DFT results

According to hybrid DFT (HSE06), Ti on Si's site in 4H-SiC in P63mc (4H polytype, quasi-cubic (k) Si site, neutral) (remark: from a small supercell, whose images affect the defect strongly) has an on-site force constant of Ti along the softest direction of 21.4 eV/Å², a middle eigenvalue of the on-site force-constant matrix of Ti of 26.2 eV/Å² and a largest eigenvalue of the on-site force-constant matrix of Ti of 26.2 eV/Å².
According to DFT (r2SCAN), Ti on the Ga site (Ti_{Ga}) in wurtzite gallium nitride in P6₃mc (in the q = +1 charge state) has an on-site force constant of Ti along the softest direction of 25.2 eV/Å², a middle eigenvalue of the on-site force-constant matrix of Ti of 28.1 eV/Å² and a largest eigenvalue of the on-site force-constant matrix of Ti of 28.1 eV/Å².
At the DFT (r2SCAN) level, Ti on the B site (Ti_{B}) in cubic boron nitride (in the q = +1 charge state) shows a direction-independent on-site spring constant k of titanium of 40.2 eV/Å².
According to DFT (r2SCAN), Ti on the In site (Ti_{In}) in bixbyite indium oxide (In(C2) site, q = +1) has an on-site force constant of Ti along the softest direction of 18.5 eV/Å², a middle eigenvalue of the on-site force-constant matrix of Ti of 19.5 eV/Å² and a largest eigenvalue of the on-site force-constant matrix of Ti of 19.8 eV/Å².